Computed values

r2SCAN predicts that Sn4HgSe5 in I4/mmm has a N(E) within ~0.2 eV of E_F of 0.228 states/eV per atom. PBEsol gives HfZrMn4 in F-43m (spins up-up-down-down) a N(E) within ~0.2 eV of E_F of 1.712 states/eV per atom and an energy relative to the solution from a ferromagnetic initial guess of 23.06 meV per Mn atom. r2SCAN gives W2VS3Se3 in Cm (+3% biaxial strain in the (100) plane) a N(E) within ~0.2 eV of E_F of 0.362 states/eV per atom. mBEEF predicts that Sr4Ga2Ge2BiAs in Pm (on the lattice of Sr4Al2Ge2BiAs) has a N(E) within ~0.2 eV of E_F of 0.260 states/eV per atom. PBEsol predicts that V7Fe in I4/mmm has a N(E) within ~0.2 eV of E_F of 1.085 states/eV per atom, a G_Hill of 55.44 GPa, a Young's modulus (Voigt–Reuss–Hill average) of 153.0 GPa, a second-order elastic constant C11 of 281.5 GPa, a second-order elastic constant C12 of 205.2 GPa and a second-order elastic constant C13 of 151.0 GPa. HLE17 predicts that HgSnBi2 in Fm-3m (at 1.5 GPa) (remark: doubtful) has a N(E) within ~0.2 eV of E_F of 0.658 states/eV per atom and a ⟨v_F⟩ of 8.020 10⁵ m/s. LDA gives PdO2F in C222_1 (+1.5% biaxial strain in the (010) plane) a N(E) within ~0.2 eV of E_F of 0.494 states/eV per atom. mBEEF gives Cr2Ir in Cmcm (+3% biaxial strain in the (001) plane) (remark: doubtful: the average over energy may be far from the value at the Fermi level itself, and can even change the other way) a N(E) within ~0.2 eV of E_F of 1.079 states/eV per atom. PBEsol gives Mn2Co5Pt in P4mm (+3% biaxial strain in the (110) plane, other dimensions held) a N(E) within ~0.2 eV of E_F of 0.928 states/eV per atom, a spin polarisation in the vicinity of the Fermi level of -41.96 %, a largest local magnetic moment (spin contribution) of 3.433 μB, an E_strain of 26.70 meV atom⁻¹ and a mean biaxial stress (tension positive) of 11.86 GPa. r²SCAN+SOC gives Ag8Al in I4/mmm (remark: doubtful) a N(E) within ~0.2 eV of E_F of 0.287 states/eV per atom. EV93 predicts that WIr4 in I4/m (on the lattice of WPt4) has a N(E) within ~0.2 eV of E_F of 0.888 states/eV per atom. HISS predicts that ZrIrCo4 in F-43m (+0.5% uniaxial strain along [001]) has a N(E) within ~0.2 eV of E_F of 0.235 states/eV per atom, a spin polarisation in the vicinity of the Fermi level of -48.44 % and a largest local magnetic moment (spin contribution) of 2.243 μB. PBEsol+SOC gives Ti4CrN4 in I4/m a N(E) within ~0.2 eV of E_F of 0.415 states/eV per atom, a largest local magnetic moment (spin contribution) of 0.960 μB and a maximum absolute local orbital moment of 0.005 μB. rVV10 predicts that USi3 in Pm-3m has a N(E) within ~0.2 eV of E_F of 0.814 states/eV per atom, a ⟨v_F⟩ of 4.036 10⁵ m/s, a G_Hill of 92.83 GPa, a Young's modulus (Voigt–Reuss–Hill average) of 222.3 GPa, a second-order elastic constant C11 of 223.9 GPa and a second-order elastic constant C12 of 71.79 GPa. rev-vdW-DF2 gives CaCd2O3 in Cmmm a N(E) within ~0.2 eV of E_F of 0.127 states/eV per atom. r2SCAN gives HfTi2Cr2N5 in R3m (+0.8% biaxial strain in the (0001) plane) a N(E) within ~0.2 eV of E_F of 0.260 states/eV per atom, a spin polarisation in the vicinity of the Fermi level of -13.28 %, a largest local magnetic moment (spin contribution) of 2.529 μB, an E_strain of 2.171 meV atom⁻¹ and a mean biaxial stress (tension positive) of 4.407 GPa. HSE06 gives Ti3VCrN5 in R3m a N(E) within ~0.2 eV of E_F of 0.211 states/eV per atom, a spin polarisation in the vicinity of the Fermi level of -36.11 % and a largest local magnetic moment (spin contribution) of 2.513 μB. M11-L gives NbMo in Cmmm a N(E) within ~0.2 eV of E_F of 0.775 states/eV per atom and a ⟨v_F⟩ of 6.100 10⁵ m/s. LDA gives 1T-NbSe2 a N(E) within ~0.2 eV of E_F of 0.612 states/eV per atom, a ⟨v_F⟩ of 4.518 10⁵ m/s, a G_Hill of 38.00 GPa, a Young's modulus (Voigt–Reuss–Hill average) of 92.58 GPa, a second-order elastic constant C11 of 156.6 GPa and a second-order elastic constant C12 of 32.71 GPa. LDA predicts that HfMn2As2 in I4/mmm has a N(E) within ~0.2 eV of E_F of 0.792 states/eV per atom. vdW-DF2 gives W3S2 in I4/mmm a N(E) within ~0.2 eV of E_F of 0.884 states/eV per atom. r2SCAN gives PtCo2CuRuAl5 in Cm (-3% uniaxial strain along [010]) a N(E) within ~0.2 eV of E_F of 0.525 states/eV per atom, an E_strain of 8.483 meV atom⁻¹ and an applied uniaxial stress (σ > 0 for tension) of -6.256 GPa. LDA predicts that VNi5Cu2 in I4/mmm (+2.4% biaxial strain in the (001) plane, other dimensions held) has a N(E) within ~0.2 eV of E_F of 0.733 states/eV per atom. PBEsol predicts that Y3RuSn3Ge2 in P-62m has a N(E) within ~0.2 eV of E_F of 0.539 states/eV per atom.